Simulation summary

At the PBE+D4+U level, Zn3S2Se in I-4m2 shows a lowest optical phonon at the zone centre (negative if imaginary) of 64.90 cm⁻¹.
At the PBEsol level, Ba2ZrTiO6 in I4/mmm (lattice parameters set to Ba2ZrPbO6 values) shows a calculated smallest direct gap of 2.074 eV.